Calculated properties

PBEsol gives MoCr4(110) (I4/m) (t_film = 9.1 Å) a surface energy per unit area of 3.68 J m⁻².
PBEsol predicts that PtNi2Cu5(100) (I4/mmm) (t_film = 3.6 Å) has a surface energy per unit area of 2.12 J m⁻².
r2SCAN gives Ti2CoIn(110) (C2/m) (t_film = 9.0 Å) a surface energy per unit area of 1.74 J m⁻².
PBEsol predicts that the (11-20) surface of Pd2Cu7 (P-31m) (4.5 Å film) has a surface energy per unit area of 1.83 J m⁻².